Simulation summary

## FePtF6 (No. 163)
r2SCAN results
atomic volume: 12.4 Å³/atom